First-principles data

LiMn₂F₆ (P4₂/mnm, #136) | PBE | atomic volume 11.9 A^3/atom
TiVSb (P6₃/mmc, #194), spin-paired calculation | r2SCAN | atomic volume 16.9 A^3/atom